{"formula": "non-crystalline In-Ga oxide of metal composition In:Ga = 3:1", "case": "O atom (bonded to 2 In and 1 Ga; 3.61 Å from the defect) at interstitial H (charge -1; as a hydroxyl; nearest metals In at 2.6 Å, In at 2.8 Å, In at 2.8 Å, In at 2.9 Å and Ga at 3.0 Å)", "xc": "HSE06 on r²SCAN geometries", "remark": "such values missed their lab check; a learned potential made the glass; the structure isn't a minimum in HSE06; it may ionize in a larger cell; metals trap two of the electrons, and in HSE06 such forms are almost never as stable as charge +1; includes a lasting rearrangement of the glass", "quadrupole coupling C_Q of ¹⁷O [MHz]": 5.89}
{"formula": "a-InGaZnO4 obtained at a quenching rate of 3 K ps⁻¹", "case": "O atom (bonded to 2 In and 2 Zn; 3.26 Å from the defect) at an O vacancy (charge +2; the missing O was bonded to 2 Ga and 2 Zn; nearest metals Ga at 2.1 Å, Zn at 2.2 Å, Zn at 2.3 Å, Ga at 2.3 Å and In at 3.4 Å)", "xc": "DFT-r2SCAN", "remark": "such values missed their lab check; a learned potential made the glass; the sign means little, as η is near 1", "quadrupole coupling C_Q of ¹⁷O [MHz]": 2.06, "field-gradient asymmetry η": 0.95}
{"formula": "non-crystalline In-Ga oxide of metal composition In:Ga = 1:1", "case": "O atom (bonded to 3 In; to 3 In and 1 Ga without the defect; 2.26 Å from the defect) at an O vacancy holding one H (charge -1; as H on metal; the missing O was bonded to 3 In and 1 Ga; nearest metals Ga at 1.7 Å, In at 1.8 Å, In at 2.5 Å, Ga at 3.6 Å and Ga at 3.7 Å)", "xc": "DFT-r2SCAN", "remark": "such values missed their lab check; a learned potential made the glass; metals trap two of the electrons, and in HSE06 such forms are almost never as stable as charge +1", "quadrupole coupling C_Q of ¹⁷O [MHz]": 3.96, "field-gradient asymmetry η": 0.15}
{"formula": "amorphous In-Ga-Zn oxide (In:Ga:Zn = 4:1:1)", "case": "O atom (bonded to 2 In and 1 Ga; 2.79 Å from the defect) at an O vacancy (charge 0; the missing O was bonded to 2 In and 1 Ga; nearest metals In at 1.6 Å, In at 1.8 Å, Ga at 2.8 Å, In at 3.2 Å and In at 3.9 Å)", "xc": "LAK on r²SCAN geometries", "remark": "such values missed their lab check; a learned potential made the glass; includes a lasting rearrangement of the glass", "quadrupole coupling C_Q of ¹⁷O [MHz]": -4.00}
{"formula": "amorphous indium gallium zinc oxide with an atomic ratio of In:Ga:Zn = 5:1:6", "case": "O atom (bonded to 2 In and 2 Zn; 3.52 Å from the defect) at an O vacancy (charge 0; the missing O was bonded to 1 In and 3 Zn; nearest metals In at 1.5 Å, Zn at 1.5 Å, Zn at 2.4 Å, Zn at 2.9 Å and In at 3.5 Å)", "xc": "DFT-r2SCAN", "remark": "such values missed their lab check; a learned potential made the glass; it may ionize in a larger cell", "quadrupole coupling C_Q of ¹⁷O [MHz]": 2.91, "field-gradient asymmetry η": 0.10}
{"formula": "amorphous In-Ga-Zn oxide (In:Ga:Zn = 2:1:1)", "case": "O atom (bonded to 3 In and 1 Ga; 3.81 Å from the defect) at an O vacancy (charge +2; the missing O was bonded to 3 In and 1 Zn; nearest metals In at 2.2 Å, In at 2.2 Å, In at 2.4 Å, Zn at 2.9 Å and In at 3.6 Å)", "xc": "LAK on r²SCAN geometries", "remark": "such values missed their lab check; a learned potential made the glass; includes a lasting rearrangement of the glass", "quadrupole coupling C_Q of ¹⁷O [MHz]": 2.39}
{"formula": "amorphous indium gallium zinc oxide with an atomic ratio of In:Ga:Zn = 1:4:1", "case": "O atom (bonded to 1 In and 2 Ga at 1.87 to 2.24 Å), defect-free, melt-quenched sample 2", "xc": "LAK on r²SCAN geometries", "remark": "such values missed their lab check; a learned potential made the glass", "quadrupole coupling C_Q of ¹⁷O [MHz]": 4.39}
{"formula": "amorphous In-Ga-Zn oxide (In:Ga:Zn = 2:2:1)", "case": "O atom (bonded to 1 In and 2 Ga at 1.88 to 2.11 Å), defect-free, quenched sample 7", "xc": "DFT-r2SCAN", "remark": "such values missed their lab check; a learned potential made the glass", "quadrupole coupling C_Q of ¹⁷O [MHz]": 4.57, "field-gradient asymmetry η": 0.20}